compound & symmetry & theory & highest polar LO phonon frequency [cm-1] \\
\hline
ruthenium diselenide (RuSe₂) & #205 & r2SCAN & 304 \\
BOYS (Sr₃Y(BO₃)₃) & #148 & r2SCAN & 1355 \\
chalcopyrite AgGaS2 & I-42d & r2SCAN & 390 \\
iron diarsenide (FeAs₂) & #58 & r2SCAN & 371 \\